compound; case; method; additional inter-reactant Mo–Si bond distance [Å]; Mo-Si Mayer bond order (extra bond between the reactants); additional inter-reactant Mo–H bond distance [Å]; Mo-H Mayer bond order (extra bond between the reactants); Hirshfeld charge of the first reactant fragment [e]
the reactant complex of the gas-phase ligand exchange Mo(N(CH3)2)4 + SiH2I2 → Mo(N(CH3)2)3I + SiH2IN(CH3)2; singlet; ωB97X-V; 2.93; 0.17; 1.93; 0.31; 0.30